Crystal; Symmetry; System; Functional; Result
PaH2; I4/mmm; -; r2SCAN; "mass density 11.37 g/cc; E_hull (compound itself excluded from the hull) 66 meV/atom; cohesive energy (E_coh) 3.98 eV/atom; total DOS at the Fermi energy 0.85 per eV per atom"
InCN2; R-3m; -; r2SCAN; "mass density 4.48 g/cc; cohesive energy (E_coh) 4.72 eV/atom; total DOS at the Fermi energy 0.224 per eV per atom"
2H-tungsten sulfoselenide; P6_3mc; -; r2SCAN; "mass density 8.04 g/cc; E_hull (compound itself excluded from the hull) 8 meV/atom; cohesive energy (E_coh) 5.23 eV/atom"
ThPtGa; P-62m; -; PBEsol; "mass density 13.31 g/cc; total DOS at the Fermi energy 0.37 per eV per atom"
Zr3C2N; P-3m1; -; r2SCAN; "mass density 6.76 g/cc; cohesive energy (E_coh) 7.55 eV/atom; total DOS at the Fermi energy 0.17 per eV per atom"
VO2F; Cc; no spin; r2SCAN+rVV10; "mass density 3.62 g/cc; cohesive energy (E_coh) 5.55 eV/atom"
LuCs2BrF4; P4/mmm; -; r2SCAN+rVV10; "mass density 5.00 g/cc; cohesive energy (E_coh) 4.85 eV/atom"
In2Bi2P2Se3; R3m; -; rev-vdW-DF2; mass density 6.18 g/cc